Calculated properties

r2SCAN gives ZrNi4Ga3 [R-3m] a volume per atom of 13.3 Å3/atom.
HSE06 predicts that AsBr₆NaRb₂ [P2₁/c] has a computed band gap of 3.44 eV.
r2SCAN gives CrRhZnGa [F-43m] an enthalpy of formation of -0.38 eV atom⁻¹.
r2SCAN predicts that Pd₈Sb₂Sc [Immm] has an ε″ (interband, 0.5 eV) of 66, an ε″ (interband, 0.75 eV) of 43, an ε″ (interband, 1 eV) of 32, an ε″ (interband, 1.25 eV) of 30, an ε″ (interband, 1.5 eV) of 29 and an ε″ (interband, 2 eV) of 19.